DFT results

| formula | space group | case | theory | remark | result |
|---|---|---|---|---|---|
| Mn5B2Ge | Fmmm | neutral Ge vacancy, 32-atom cell | PBEsol | - | mean outward shift of the defect site's first shell of neighbours -0.105 Å; largest shift of a host atom 0.157 Å |
| ScGe2 | Cmcm, orthorhombic | (100) facet, 7.7 Å slab | LDA | - | work function 3.50 eV |
| Hf2ZrN | Pnna, orthorhombic | (110) facet, 9.4 Å slab | BEEF-vdW | doubtful: it includes the strain energy of another functional's geometry | surface energy 2.16 J/m² |
| ZrNiCuAl | F-43m | (110) surface, 8.6 Å film | HSE06 | - | work function 3.93 eV |